DFT results

r²SCAN+rVV10 run on LiGaO2 [Pna21] finished: density ρ = 4.25 g/cc, energy above the convex hull of competing phases = -75 meV/atom, energy of cohesion = 4.84 eV per atom; vs measured: density = 4.19 g/cm³ (orthorhombic, class 2mm)
HSE06 run on zinc-blende ZnS finished: theoretical direct band gap = 3.38 eV; vs measured: band gap = 3.7 eV (zincblende, 300 K)